{"compound": "neutral loss of CO on electron ionization of gaseous MnI(CO)4 (products: MnI(CO)3⁺ + CO + 2 e⁻)", "method": "B2GP-PLYP-D3(BJ)//ωB97X-D3(BJ)", "remark": "not checked against measurements", "thermochemical threshold energy at 0 K [eV]": 9.12}
{"compound": "bare Ru(0001)", "system": "one impact of a neutral 15 eV Ar atom, incident along the normal, aimed at a point 0.1 Å from the highest Ru atom, on a line that passes 0.10 Å from Ru at the top and 1.48 Å from Ru 2.0 Å below the top, slab at 0 K, depths below the host's highest atom, negative above it", "method": "r²SCAN molecular dynamics", "remark": "one trajectory, not a mean", "depth of the projectile (at 68.9 fs) [Å]": -2.77, "depth of the projectile (at 82.5 fs) [Å]": -3.41}
{"compound": "amorphous Si36O75H6 cell representing SiO2 with one OH per six silicon atoms", "system": "reaction Si-O + HCl → Si-Cl + H-O of one molecule with one Si-O bond, at one 1.59 Å bond picked as typical, with the attacked Si bonded to 4 O, and the leaving O to 2 Si at an angle of 172° to the bond", "method": "r²SCAN+rVV10", "remark": "this method missed its lab check on reaction energies; the glass is a bond-switching model; the attacked bond doesn't fully break", "reaction energy (from the free gas and the empty glass, negative if favourable) [eV]": 1.07}
{"compound": "electron-impact cracking of ZnF2 gas to ZnF⁺ + F + 2e⁻", "method": "B2GP-PLYP-D3(BJ)//ωB97X-D3(BJ)", "remark": "not checked against measurements", "thermochemical threshold energy at 0 K [eV]": 14.52}